## Zr2CuAs4 in P-4m2, -1.5% biaxial strain in the (001) plane
MACE-MPA-0 (machine-learned potential) results
remark: without LO-TO splitting
ω_max(Γ): 222 cm⁻¹

## CuBiW2O8 in P1, no. 1
r²SCAN results
remark: without LO-TO splitting
ω_max(Γ): 891 cm⁻¹

## CaY3Pt4Cd2 in C2, no. 5
r²SCAN results
remark: without LO-TO splitting
ω_max(Γ): 222 cm⁻¹

## Hf2ZnN in R-3m, no. 166, +2.4% biaxial strain parallel to (0001)
HSE06 results
remark: without LO-TO splitting
ω_max(Γ): 510 cm⁻¹

## ScNaSSe in R3m
PBEsol results
remark: without LO-TO splitting
ω_max(Γ): 328 cm⁻¹

## Y2ZrP3 in I4/mmm, no. 139, +1% biaxial strain parallel to (001)
PET-OMat-S (machine-learned potential) results
remark: without LO-TO splitting
ω_max(Γ): 326 cm⁻¹

## RbAlC2O6 in R-3, no. 148
PBEsol results
remark: without LO-TO splitting
ω_max(Γ): 1434 cm⁻¹

## Sc2Pd2HgAu in Amm2, no. 38
PET-MAD-S 1.6 (machine-learned potential) results
remark: without LO-TO splitting
ω_max(Γ): 234 cm⁻¹

## Au5AgSi in P4/mmm
PET-OMAD-S (machine-learned potential) results
remark: without LO-TO splitting
ω_max(Γ): 289 cm⁻¹

## Nb3Zn2In in P4/mmm, no. 123, fixed Hf3Zn2In cell
HSE06 results
remark: without LO-TO splitting
ω_max(Γ): 199 cm⁻¹

## TaWN in P4/nmm, no. 129
HSE06 results
remark: without LO-TO splitting
ω_max(Γ): 626 cm⁻¹

## Ni2PdIn in P4/mmm, no. 123, fixed Ni2AuIn cell
HSE06 results
remark: doubtful; without LO-TO splitting
ω_max(Γ): 228 cm⁻¹

## Mg3RhAg2 in P4/mmm
PBEsol results
remark: without LO-TO splitting
ω_max(Γ): 310 cm⁻¹

## AuInTe2 in I-42d
PET-MAD-S 1.6+D3(BJ) (machine-learned potential) results
remark: without LO-TO splitting
ω_max(Γ): 169 cm⁻¹

## Sc2ZnSnO6 in R3, -2% uniaxial strain along [0001]
r²SCAN results
remark: without LO-TO splitting
ω_max(Γ): 654 cm⁻¹

## Ag2ZnSnS3Te in Cm, no. 8
r²SCAN results
remark: without LO-TO splitting
ω_max(Γ): 328 cm⁻¹

## ordered LaP0.5Sb0.5 in P4/mmm, no. 123
LDA results
remark: without LO-TO splitting
ω_max(Γ): 176 cm⁻¹

## LiFeO6Cl in P312, no. 149
r²SCAN results
remark: without LO-TO splitting
ω_max(Γ): 811 cm⁻¹

## CsTl2InBr4 in P2/m
r²SCAN results
remark: without LO-TO splitting
ω_max(Γ): 100 cm⁻¹

## Sn2TeSe6 in C2/m, no. 12
r²SCAN+rVV10 results
remark: without LO-TO splitting
ω_max(Γ): 246 cm⁻¹

## RbAsS2 in Cc, no. 9, +2% biaxial strain parallel to (010)
r²SCAN results
remark: without LO-TO splitting
ω_max(Γ): 436 cm⁻¹

## ScNb2Al4 in I4/mmm
HSE06 results
remark: without LO-TO splitting
ω_max(Γ): 416 cm⁻¹

## Ba2MgS2Br2 in I4/mmm, no. 139, +1% biaxial strain parallel to (100)
PBEsol results
remark: without LO-TO splitting
ω_max(Γ): 393 cm⁻¹

## In4AlN5 in I-4m2
PET-MAD-S 1.6 (machine-learned potential) results
remark: without LO-TO splitting
ω_max(Γ): 673 cm⁻¹